Computed values

According to GGA-PBEsol, CoTa2 (I4/mcm) (ε_[001] = -1.6%, uniaxial) (remark: doubtful: the average over energy may be far from the value at the Fermi level itself, and can even change the other way) has a D(E) averaged from about 0.2 eV below to about 0.2 eV above EF of 0.819 states/eV per atom.
According to SOGGA, Fe2K6O5 (Cm) (remark: doubtful: it includes the strain energy of another functional's geometry) has a formation energy from the elements of -1.21 eV per atom.
According to GGA-PBEsol, Ag3Pt4Ni (P3m1) has a theoretical density of 16.02 g cm⁻³, a ⟨dNN⟩ of 2.694 angstrom, an a of 2.750 angstrom, a lattice parameter c of 18.40 angstrom and a Ni-site bond length averaged over the 12 nearest neighbours of 2.685 angstrom.
At the HSE06+D3 level, C12H7NO3 (P-1) (pressurized to 1 GPa) shows a computed energy gap of 2.86 eV.
According to PET-OMat-S (machine-learned potential), AgPdRhZr (Pmmm) (lattice parameters set to ZrRhPdCu values) has a K0 of 233 GPa.
According to HSE, Cu4KRbCl4I2 (Pm) (remark: doubtful) has a hole effective mass (harmonic mean over directions) of 2.528 m0.
At the GGA-PBEsol level, RhSrBaH5 (Imm2) shows a formation energy from the elements of -0.59 eV per atom.
According to optPBE-vdW, Cr3K2CsTe6 (C2/m) (opposite spins on successive (100) layers) (remark: doubtful: it includes the strain energy of another functional's geometry) has an E − E(FM start) of 72.00 meV per Cr atom.